NiAgO$_{3}$ [Cmmm]; r2SCAN; enthalpy of formation -0.56 eV atom⁻¹
Au2RuSe3 [P-1]; r2SCAN+rVV10; enthalpy of formation -0.22 eV atom⁻¹
MgB$_{3}$C$_{2}$N [C2/c]; r2SCAN; enthalpy of formation -0.48 eV atom⁻¹
CuAl2-type iron distannide; r2SCAN; enthalpy of formation 0.12 eV atom⁻¹
AlGaNi$_{3}$ [C2/m]; r2SCAN; enthalpy of formation -0.46 eV atom⁻¹
IrRe$_{4}$C [Pmm2]; r2SCAN; enthalpy of formation -0.12 eV atom⁻¹
Ta$_{2}$AgSe$_{4}$ [P6$_{3}$/mmc], no spin; r2SCAN+rVV10; enthalpy of formation -0.75 eV atom⁻¹
MgY$_{2}$O$_{4}$ [P$\bar{3}$m1]; r2SCAN; enthalpy of formation -3.54 eV atom⁻¹